Calculated properties

[HSE06] Sn3Si5GeC3 (Cm): computed band gap = 0.27 eV
[HISS] Y-Ni-Zn compound YNi3Zn2 (#191), fixed YNi3Cu2 cell: computed band gap = 0.00 eV
[PET-OMAD-S (machine-learned potential)] AlGa2PSb2 (#44): volume = 25.6 Å³/atom
[PBEsol] GePb4Sn3 (#215): density of states within about 0.2 eV of the Fermi level = 0.178 states/eV per atom, shear modulus (Hill average) = 13.30 GPa, Young's modulus (Hill average) = 35.50 GPa, elastic constant C11 = 48.07 GPa, elastic constant C12 = 29.81 GPa, elastic constant C44 = 17.11 GPa
[HSE06] Sc2SnSb (R-3m): bulk modulus = 67 GPa
[MACE-MPA-0+D3(BJ) (machine-learned potential)] CsRbCdZn2O4 (Cm): volume = 17.0 Å³/atom
[mBJ] palladium thallium fluoride (PdTl2F6) (#225): computed band gap = 2.46 eV
[r2SCAN+D3(BJ)] Re3S3SeTe2 (#8): density = 8.700 g/cm³, mean distance to the nearest neighbour = 2.449 Å, lattice constant a = 5.569 Å, lattice constant b = 10.34 Å, lattice constant c = 6.786 Å, β of the conventional cell = 105.0 °
[r²SCAN] Ru2CoAl3 (P-3m1): resistivity at 300 K = 8.5 μΩ cm
[WC] HfSe2TaTe2 (#164): density of states within about 0.2 eV of the Fermi level = 0.466 states/eV per atom
[r²SCAN] tin iron germanide (SnFe3Ge2) (#191), -1.5% [11-20] uniaxial strain, lateral dimensions fixed: density of states within about 0.2 eV of the Fermi level = 0.534 states/eV per atom, spin polarisation near the Fermi level = -3.43 %, largest spin moment on one atom = 2.366 μB, energy relative to the unstrained cell = 2.411 meV/atom, uniaxial stress, positive in tension = -3.604 GPa
[MS-B86bl] BaPb2Te3 (P-3m1): hole mass (harmonic mean over directions) = 0.329 m_e
[HSE06] rubidium gold iodide (Rb2AuI) (#63): formation energy = -0.95 eV/atom
[HSE06] vanadium indium oxide (VInO2) (#166): magnetic moment = 0.50 μB/atom
[LDA] NiAl (Pmmn), on the lattice of NiSi: density of states within about 0.2 eV of the Fermi level = 0.526 states/eV per atom, mean Fermi velocity = 5.012 10⁵ m/s
[PBEsol on HSE06 bands + SOC] scandium indium nitride (ScIn2N3) (#156): hole mobility at 300 K (in the basal plane) = 50.98 cm²/(V s), hole mobility at 300 K (along c) = 3.857 cm²/(V s), hole mobility at 300 K (in the strained plane, on average) = 50.98 cm²/(V s), hole mobility at 300 K (normal to the strained plane) = 3.857 cm²/(V s)
[HSE06] GeSb (#225) (remark: doubtful): mean Fermi velocity = 15.11 10⁵ m/s
[EAM (force field)] Ti2PtPd (Cmmm) (remark: without LO-TO splitting): highest zone-center phonon = 283 cm-1
[PBEsol] lead tin telluride (Pb3SnTe4) (#123): volume = 32.9 Å³/atom
[r²SCAN] zinc hafnium fluoride (ZnHfF6) (#148): mean electronic relative permittivity = 2.199, long-wavelength refractive index (mean over directions) = 1.483, birefringence (extraordinary less ordinary index) = 0.009
[BEEF-vdW] lithium barium zirconium sulfide (Li2Ba2ZrS5) (#12): formation energy = -1.87 eV/atom
[DSH] ZnSiN2 (R-3m), +0.5% uniaxial strain along [11-20]: computed smallest direct gap = 4.657 eV
[PBEsol] Hf3Ni (P4/mmm): resistivity at 300 K = 40.2 μΩ cm
[r²SCAN] strontium calcium telluride (SrCa5Te6) (#12): hole mass (harmonic mean over directions) = 0.356 m_e